Simulation summary

| Crystal | Symmetry | System | Functional | Remark | Result |
|---|---|---|---|---|---|
| gamma-Ca3O8P2 | - | Si(P) defect, 12.5% Si-doped | PBEsol | doubtful: the moment doesn't fit the electron count, so bands are partly filled on this k-mesh | net spin moment of the cell 0.864 μB; largest spin moment on one atom 0.179 μB |
| Al3GaN4 | #166 | neutral V(N) defect (next to 6 Al), 32 atoms per supercell | PBE | doubtful | net spin moment of the cell 0.278 μB; largest spin moment on one atom 0.010 μB |
| MgO6Si2Zn | #146 | vanadium-for-Si substitution (site 1 of 2), 25% V-doped | PBEsol+U | - | net spin moment of the cell 1 μB; largest spin moment on one atom 0.804 μB |
| tetragonal H2LiN | - | neutral V(Li) defect (4-fold site), 32 atoms per supercell | PBEsol | - | net spin moment of the cell 1 μB; largest spin moment on one atom 0.057 μB |
| Cd2SeS | P-4m2 | neutral Cd vacancy (next to 4 Se), 24-atom cell | PBE | doubtful | net spin moment of the cell 0.018 μB |
| rutile-type O2Si | - | F(O) defect, 25% F-doped | r2SCAN | doubtful | net spin moment of the cell 0.200 μB; largest spin moment on one atom 0.029 μB |
| layered CoLiO2 | #166 | neutral H(i) defect, 28 atoms per supercell | PBEsol | - | net spin moment of the cell 0.994 μB; largest spin moment on one atom 0.277 μB |
| Cd8S4SeTe3 | #156 | P(S) defect (site 2 of 2), 25% P-doped | r2SCANh | doubtful | net spin moment of the cell 0.500 μB; largest spin moment on one atom 0.082 μB |
| BiITe | - | Si(Bi) defect in a sheet, 8.33% Si-doped, at an in-plane biaxial strain of +0.75% | PBE+D3(BJ) | - | net spin moment of the cell 1 μB; largest spin moment on one atom 0.349 μB |
| NbP2Ta | #8 | neutral V(Nb) defect (site 2 of 3), 36 atoms per supercell | LDA | doubtful | net spin moment of the cell 0.004 μB; largest spin moment on one atom 0.001 μB |
| Al3BN4 | #215 | Co(B) defect, 1-in-4 replacement | BLYP | doubtful | net spin moment of the cell 4 μB |
| Ge3N4 | #220 | Bi(Ge) defect, 8.33% Bi-doped | PBEsol | doubtful | net spin moment of the cell 0.408 μB; largest spin moment on one atom 0.054 μB |
| Hf2O8SiSn | #119 | Bi(Hf) defect (4-fold site), 1-in-4 replacement | PBEsol | doubtful | net spin moment of the cell 0.108 μB; largest spin moment on one atom 0.025 μB |
| GePt2SiTi2 | #115 | neutral V(Ti) defect (site 1 of 2), biaxial ε∥ = -0.75% on (001), 48 atoms/cell | PBEsol | doubtful: the moment doesn't fit the electron count, so bands are partly filled on this k-mesh | net spin moment of the cell 1.362 μB; largest spin moment on one atom 0.068 μB |
| perovskite F3KNi | - | Tl(K) defect, 1-in-6 replacement | LDA | - | net spin moment of the cell 0.000 μB; largest spin moment on one atom 1.477 μB |
| Ge4SiSn3 | #156 | Sb(Ge) defect (next to 1 Ge and 3 Si), 6.25% Sb-doped | PBEsol | doubtful | net spin moment of the cell 0.296 μB; largest spin moment on one atom 0.012 μB |